{"compound": "bare (111)-oriented copper surface", "system": "C atom (in CCl2; bonded to 2 Cl) of reacted CCl4 (split into CCl2 (on Cu) and 2 × Cl (on Cu)), 1.14 nm⁻² coverage", "method": "r2SCAN+rVV10", "remark": "other products may be lower", "carbon–chlorine bond length [Å]": 1.74, "Δz above the uppermost heavy atom of the adsorbate-free surface [Å]": 3.5}
{"compound": "gaseous carbon tetrachloride (CCl4)", "system": "C atom (bonded to 4 Cl), isolated gas-phase molecule", "method": "r2SCAN+rVV10", "carbon–chlorine bond length [Å]": 1.77}